{"formula": "cubic C", "sg": "#227", "case": "Al–C defect pair (Al_C–Cᵢ)", "xc": "r2SCAN", "remark": "the host may rearrange around Al_C–C_i(-3)", "complex binding energy for (Al_C-Cᵢ) (q = -3) from Al_C (q = -1) + Cᵢ (q = -2) (positive if bound) [eV]": 2.15}
{"formula": "monoclinic Sr₂AlGeP", "sg": "#11", "case": "Si on the Al site (SiAl), in the growth that favours it most", "xc": "r2SCAN+rVV10 with HSE06 band edges", "formation energy (charge +1, Fermi level at VBM) [eV]": 0.18, "formation energy (charge 0, Fermi level at VBM) [eV]": 0.67}
{"formula": "Zr₂NiPAs", "sg": "#194", "case": "statistically disordered mixed crystal", "xc": "r2SCAN", "enthalpy of mixing [meV/atom]": 3.5, "ΔH_mix/[x(1 − x)] [eV per shared site]": 0.035, "density ρ [g/cm³]": 6.87, "relative volume of mixing ΔV_mix/V_Vegard [%]": 0.0}
{"formula": "tetragonal HfTi₄N₄", "sg": "#87", "xc": "r2SCAN", "first-neighbor distance r(Ti–N) [Å]": 2.06, "first-neighbor distance r(Hf–N) [Å]": 2.20}
{"formula": "zinc blende BAs", "case": "diffusion of interstitial Ag, 1+ charge state", "xc": "CCSD(T) embedded in RPA+", "remark": "The region's orbitals weren't clearly set apart from the rest in both structures, so the two regions may not be alike; this method missed its lab check", "E_m (3D) [eV]": 1.03}
{"formula": "monoclinic HfO₂", "sg": "#14", "case": "Si–H defect pair (Si_Hf–Hᵢ)", "xc": "HSE06", "remark": "shallow levels aren't counted", "maximum stable charge [e]": 1, "most negative stable charge state [e]": -1}
{"formula": "(101̄1) NiAs-type CrSb surface", "case": "top layer half a plane of Cr, then Sb", "xc": "r2SCAN", "WF [eV]": 4.1}
{"formula": "Ba2BiIr3O12", "sg": "C2/m", "case": "(001) surface, ending in O over Ir", "xc": "r2SCAN", "WF [eV]": 5.2}
{"formula": "monoclinic La₂ZnPdO₆", "sg": "#14", "case": "vacant La site (VLa)", "xc": "r2SCAN with HSE06 band edges", "unpaired electron number in the q = 0 state": 1, "unpaired electron number in the q = -1 state": 0.00, "unpaired electron number in the q = -2 state": 1, "unpaired electron number in the q = -3 state": 0.00}
{"formula": "AgHfF5", "sg": "Immm", "case": "(010) surface, ending in F over AgHfF3, from the bulk band edges", "xc": "r2SCAN", "E_vac − E_CBM [eV]": 4.0}
{"formula": "orthorhombic Cs₂LiGaP₂", "sg": "#72", "xc": "r2SCAN+rVV10", "first-neighbor distance r(Ga–P) [Å]": 2.44, "first-neighbor distance r(Li–P) [Å]": 2.68, "first-neighbor distance r(Cs–P) [Å]": 3.46}
{"formula": "HfZrO4", "sg": "Pc", "case": "Ga on Hf's site next to Y on Hf's site, an ordered alloy", "xc": "HSE06", "remark": "some electrons of Ga_Hf–Y_Hf(-4) may be the host's own; the host may rearrange around Ga_Hf–Y_Hf(-4)", "total spin moment for q = -4 [μ_B]": 0}
{"formula": "chalcopyrite CuGaTe₂", "sg": "#122", "case": "vacant Ga site (VGa)", "xc": "r2SCAN+rVV10 with HSE06 band edges", "remark": "further charges may be stable", "unpaired electron number in the q = -1 state": 0.00, "unpaired electron number in the q = -2 state": 1, "unpaired electron number in the q = -3 state": 0.00}
{"formula": "4H-SiC", "sg": "P63mc", "case": "Al on Si's site next to As on Si's site", "xc": "HSE06", "remark": "shallow levels aren't counted", "charge state stable across the entire band gap [e]": 0}
{"formula": "monoclinic AgAuO₂", "sg": "#14", "case": "S on the O site (SO), in equilibrium with the phases into which the crystal would decompose", "xc": "r2SCAN with HSE06 band edges", "formation energy (charge 0, Fermi level at VBM) [eV]": 5.55}
{"formula": "(101) tetragonal Ti₂Bi surface", "sg": "#139", "case": "top layer Ti, then Ti and Ti and, on the other side, top layer Bi, then Ti", "xc": "r2SCAN", "mean specific surface energy [J m⁻²]": 1.46, "average of the principal surface stresses (mean of both faces, tension positive) [N/m]": 0.9}
{"formula": "YO(OH)", "sg": "P21/m", "case": "(001) surface, ending in O over H", "xc": "r2SCAN", "isotropic surface stress f (tensile positive) [N/m]": 1.0}
{"formula": "monoclinic ZrO₂", "sg": "#14", "case": "Ca–Hf defect pair (CaZr–HfZr)", "xc": "HSE06", "remark": "the host may rearrange around Ca_Zr–Hf_Zr(0); the host may rearrange around Ca_Zr(0)", "complex binding energy for Fermi level at the host's own trapped hole's level (positive if bound) [eV]": 0.00, "complex binding energy for neutral defects (positive if bound) [eV]": 0.00}
{"formula": "Ni0.875Mg0.125O", "sg": "Fm-3m", "case": "random alloy", "xc": "HSE06", "theoretical VBM–CBM gap [eV]": 4.6}
{"formula": "hcp Ru", "sg": "P63/mmc", "case": "(0001) surface, ending in Ru over Ru", "xc": "r2SCAN", "isotropic surface stress f (tensile positive) [N/m]": 3.7}
{"formula": "(110) cubic Cd₃BeTe₄ surface", "sg": "#215", "case": "top layer Te, then 2 Cd, from the bulk band edges", "xc": "HSE06", "ionization energy [eV]": 5.7}
{"formula": "Ni₀.₅Mg₁.₅V₂O₇", "sg": "#14", "case": "statistically disordered mixed crystal", "xc": "r2SCAN+U", "average nearest-neighbor distance d(Ni–O) [Å]": 2.06, "average nearest-neighbor distance d(Mg–O) [Å]": 2.08}
{"formula": "(100) cubic Zn₃BeSe₄ surface", "sg": "#215", "case": "top layer half a plane of Zn, then 2 Se, from the bulk band edges", "xc": "HSE06", "ionization energy [eV]": 5.9}
{"formula": "(010) orthorhombic SrMg₂NiF₈ surface", "sg": "#65", "case": "top layer F, then F and SrMg₂NiF₄", "xc": "r2SCAN+U", "outward shift δz of outer F atoms with respect to mid-slab [Å]": -0.19}
{"formula": "monoclinic Ba₂B₄Se₁₃", "sg": "#14", "case": "Sb on the Se site (SbSe), site 4e at 0.04 0.15 0.84, in the growth that favours it most", "xc": "r2SCAN with HSE06 band edges", "ΔH_f (E_F = E_VBM + E_g/2) [eV]": 1.52}
{"formula": "(011) orthorhombic Ba₃Al₂As₄ surface", "sg": "#62", "case": "top layer Ba, then As, from the bulk band edges", "xc": "HSE06", "ionization energy [eV]": 3.9}
{"formula": "(101) tetragonal MoP surface", "sg": "#109", "case": "top layer half a plane of P, then Mo and, on the other side, top layer half a plane of P, then P and Mo", "xc": "r2SCAN", "mean specific surface energy [J m⁻²]": 2.31, "average of the principal surface stresses (mean of both faces, tension positive) [N/m]": 2.2}
{"formula": "rhombohedral YBiO₃", "sg": "#161", "case": "Y self-interstitial (Yᵢ)", "xc": "r2SCAN with HSE06 band edges", "zero-phonon line (ZPL) for hole capture at q = +2 [eV]": 2.69, "lattice reorganization energy λ (h⁺ capture, initial q = +2) [eV]": 1.64, "average phonon energy for hole capture in charge state +2 [meV]": 24, "lower bound on the Huang–Rhys factor S for hole capture in charge state +2": 67.2, "classical hole capture barrier (q = +2) [eV]": 0.17, "PL peak position for radiative hole capture by the +2 charge state [eV]": 1.05}
{"formula": "In₀.₇₅₆Al₀.₂₄₄Sb", "sg": "#216", "case": "statistically disordered mixed crystal", "xc": "r2SCAN+rVV10", "enthalpy of mixing [meV/atom]": 4.5, "ΔH_mix/[x(1 − x)] [eV per shared site]": 0.049, "density ρ [g/cm³]": 5.38, "relative volume of mixing ΔV_mix/V_Vegard [%]": -0.2}
{"formula": "9R-BaSiO₃", "case": "vacant Si site (VSi), site 6c at 0 0 0.38, in the growth that favours it most", "xc": "r2SCAN with HSE06 band edges", "formation energy (charge -4, Fermi level at VBM) [eV]": 8.02}
{"formula": "(001) orthorhombic Sc₄TeS₂ surface", "sg": "#63", "case": "top layer half a plane of ScTe, then Sc", "xc": "r2SCAN", "surface energy γ [J m⁻²]": 0.9}
{"formula": "PdGeS3", "sg": "C2/m", "case": "Pd vacancy, in the growth that favours it most", "xc": "r2SCAN+rVV10 with HSE06 band edges", "ΔH_f (E_F = E_VBM + E_g/2) [eV]": 1.91}